First-principles data

## unsupported (-111) nanosheet comprising 2 cationic layers of m-HfO2 (P21/c), 4 H2O adsorbed on each surface per 44 Å² cell
r2SCAN on r2SCAN+rVV10 geometries results
remark: the same calculation in r2SCAN+rVV10 missed its lab check
surface energy per unit area (mean of both faces, relative to the crystal and free H2O at 0 K): -0.42 J/m2
total-energy change on adsorption per H2O added to the pristine slab (negative if stabilizing): -1.122 eV

## unsupported 6-cation-layer ZrO2 (100) slab cleaved from the antipolar Pbca phase, top and bottom surfaces each with 2 NH3 added per 27 Å², Miller indices of the 10.1 × 5.3 × 5.1 Å cell
r2SCAN+rVV10 results
remark: not checked against measurements
surface energy per unit area (mean of both faces, relative to the crystal and free NH3 at 0 K): 0.49 J/m2
relative energy (references: bulk monoclinic P21/c and free NH3, 0 K): 158.5 meV per cation
E(parent bulk) − E(monoclinic P21/c bulk): 21.0 meV per cation
total-energy change on adsorption per NH3 added to the pristine slab (negative if stabilizing): -1.356 eV

## unsupported (111) nanosheet comprising 5 cationic layers of m-Hf0.5Zr0.5O2 (P21/c), cations ordered in alternating Hf and Zr planes, 4 H2O per surface, in-plane cell area 49 Å²
LDA on r2SCAN+rVV10 geometries results
remark: the same calculation in r2SCAN+rVV10 missed its lab check
surface energy per unit area (mean of both faces, relative to the crystal and free H2O at 0 K): -0.52 J/m2
total-energy change on adsorption per H2O added to the pristine slab (negative if stabilizing): -1.607 eV